HSE06 ΔSCF on r2SCAN+rVV10 geometries run on β-Si3N4(0001) with 6.0 OH and 6.0 NH per nm², N atom (in C10H31N5Ta, which has no bond to the surface; bonded to H, 2 C and Ta; donating an H bond to O) of reacted Ta(NMe2)5 (turned into C10H31N5Ta (with H from the slab, with no bond to the surface)), coverage 0.67 per nm² (remark: not checked against measurements; the surface is metastable, as it has a lower form; other products may be lower) finished: shift of the N 1s binding energy relative to N bonded to 2 C and Ta in gaseous Ta(NMe2)5, mean over 5 alike atoms = 2.32 eV